Simulation summary

Ga2SnSe4 [Cccm]; r2SCAN+rVV10; gallium 4s occupation number per atom: 1.0; band center ε_4s − E_VBM of occupied Ga states: -7.06 eV; gallium 4p occupation number per atom: 1.7; tin 5s occupation number per atom: 1.9; band center ε_5s − E_VBM of occupied Sn states: -5.52 eV; tin 5p occupation number per atom: 1.5
Mg6Ga12Sn [R-3]; r2SCAN meta-GGA; principal EFG component Vzz at the Mg site: -0.47 ×10²¹ V/m²; quadrupole asymmetry parameter for magnesium: 0.96; magnitude of the Mg quadrupole coupling constant: 2.24 MHz; highest nuclear quadrupole resonance frequency of magnesium: 0.597 MHz; principal EFG component Vzz at the Sn site: -2.72 ×10²¹ V/m²; quadrupole asymmetry parameter for tin: 0.00
2H-tin(IV) sulfide [P-3m1]; r2SCAN+rVV10; bulk elastic modulus: 36 GPa; vs observed: bulk modulus 27.9 GPa
VPd6Au [P4/mmm]; r2SCAN meta-GGA; magnetic moment: 0.0 μ_B/atom
Sc3Ni8Sb [R3m], Mössbauer hyperfine parameters of 121Sb; r2SCAN meta-GGA; Sb Mössbauer shift δ (w.r.t. InSb): 1.28 mm/s; eQV_zz(Sb): 0.48 mm/s; principal EFG component Vzz at the Sb site: -1.11 ×10²¹ V/m²; quadrupole asymmetry parameter for antimony: 0.00
SrPdWO6 [P312]; r2SCAN meta-GGA; ⟨q_Bader⟩(Sr): 1.72 e; ⟨q_Bader⟩(Pd): 1.52 e; ⟨q_Bader⟩(W): 3.13 e; ⟨q_Bader⟩(O): -1.06 e
Li2Sc2ZrSe6 [C2/m]; r2SCAN meta-GGA; conduction-band density-of-states effective mass: 1.5 mₑ; electron effective density of states (Nc) at 300 K: 4.8e+19 cm⁻³; gap to the next-higher conduction band: 0.30 eV; effective mass (holes): 0.51 mₑ; density of states effective mass of holes: 1.1 mₑ; valence-band effective DOS at 300 K: 3e+19 cm⁻³
AgH4Te [C2/m]; r2SCAN+rVV10; hole mass along the b-axis: 0.19 mₑ; hole effective mass along the a axis: 0.57 mₑ; effective mass of holes along c*: 8.5 mₑ
CsRb3In2Br6 [C2/m]; r2SCAN+rVV10; magnitude of the In quadrupole coupling constant: 11.2 MHz; highest nuclear quadrupole resonance frequency of indium: 1.82 MHz
type-II clathrate Na3Si17; r2SCAN meta-GGA; Si 3p partial density of states at the Fermi level per eV per Si atom: 0.19
CsGeF5 [Imma]; HSE06 hybrid DFT; calculated minimum vertical gap between the valence and conduction bands: 7.93 eV; calculated band-gap energy (incl. SOC): 7.90 eV
InRuSbO6 [P4_2nm]; r2SCAN meta-GGA; principal EFG component Vzz at the In site: 7.01 ×10²¹ V/m²; quadrupole asymmetry parameter for indium: 0.17; magnitude of the In quadrupole coupling constant: 131 MHz; highest nuclear quadrupole resonance frequency of indium: 21.8 MHz; principal EFG component Vzz at the Ru site: 18.0 ×10²¹ V/m²; quadrupole asymmetry parameter for ruthenium: 0.14
MgMoRh6 [P4/mmm]; r2SCAN meta-GGA; colour parameter L*: 88; a* coordinate in CIELAB color space: -2; CIELAB b*: 0.00; metric chroma C*ab: 2
CsUCl4 [C2/c]; r2SCAN+U; me*[001]: 0.12 mₑ
ScRh4Zn8 [I4/mmm]; r2SCAN meta-GGA; avg. Bader vol. (Sc): 12.1 Å³; avg. Bader vol. (Rh): 18.4 Å³; avg. Bader vol. (Zn): 13.8 Å³
Y2Sc3S7 [C2/m]; r2SCAN meta-GGA; Drude plasma energy ħΩ_p: 2.07 eV; root mean square (RMS) electron velocity on the Fermi surface: 5.25 ×10⁵ m/s; ρλ: 61.3 ×10⁻¹⁶ Ω m²; plasma frequency along the direction where it is lowest: 0.74 eV; largest principal plasma frequency: 3.19 eV; ρλ product along the best axis: 26.7 ×10⁻¹⁶ Ω m²
LiTl3Zr3S8 [R-3m]; r2SCAN meta-GGA; E(VB) − E(VB−1): 0.34 eV
KNpO4 [P2_1/c]; r2SCAN meta-GGA; principal EFG component Vzz at the K site: 2.50 ×10²¹ V/m²; quadrupole asymmetry parameter for potassium: 0.77; magnitude of the K quadrupole coupling constant: 3.65 MHz; highest nuclear quadrupole resonance frequency of potassium: 2.00 MHz; principal EFG component Vzz at the Np site: 86.4 ×10²¹ V/m²; quadrupole asymmetry parameter for neptunium: 0.37
Cs2Rh3S4 [Fmmm]; r2SCAN+rVV10; max. atomic-sphere spin moment ms: 0.71 μB
Nb2Rh2InBi [I-42d]; r2SCAN meta-GGA; mh* (ab plane): 0.34 mₑ; hole effective mass along c: 1.5 mₑ
Zr4IrAu [F-43m]; r2SCAN meta-GGA; DOS(EF) (with SOC): 0.75 per eV per atom
Ca12Bi4N3S [Im-3m]; r2SCAN+rVV10; principal EFG component Vzz at the Bi site: -2.49 ×10²¹ V/m²; quadrupole asymmetry parameter for bismuth: 0.00; magnitude of the Bi quadrupole coupling constant: 25.4 MHz; highest nuclear quadrupole resonance frequency of bismuth: 4.23 MHz; principal EFG component Vzz at the N site: -1.94 ×10²¹ V/m²; quadrupole asymmetry parameter for nitrogen: 0.00
C9H5BrO2 [P2_1]; r2SCAN+rVV10; calculated bandgap energy: 3.1 eV
K3Al4(PO4)2F9 [P2_1/m]; r2SCAN meta-GGA; energy above the convex hull: 0.0 meV/atom; E_coh: 5.38 eV per atom; volumetric mass density: 2.98 g/cc